Simulation summary

Task: estimate the harmonic transition-state theory on rev-vdW-DF2 result for ring-opening of surface-bound cyclo[CCHCHCHCHCH] into CHCHCHCHCCH* on the nitrogen/titanium-terminated (100) facet of TiN (remark: this method missed its lab check on barriers).
Answer: log10 of the forward rate constant in s⁻¹ (200 °C) -15.4, log10 of the forward rate constant in s⁻¹ (300 °C) -10.5, log10 of the forward rate constant in s⁻¹ (400 °C) -7.0 and log10 of the backward rate constant in s⁻¹ (300 °C) 6.7

Q: What does harmonic transition-state theory on rev-vdW-DF2 give for SiH₃* → SiH₂* + H* on Co/Si-terminated CoSi₂(110) (remark: this method missed its lab check on barriers)?
A: The log10 of the forward rate constant in s⁻¹ (200 °C) is 11.9, the log10 of the forward rate constant in s⁻¹ (300 °C) is 12.2, the log10 of the forward rate constant in s⁻¹ (400 °C) is 12.4 and the log10 of the backward rate constant in s⁻¹ (300 °C, per site at unit coverages) is 12.2.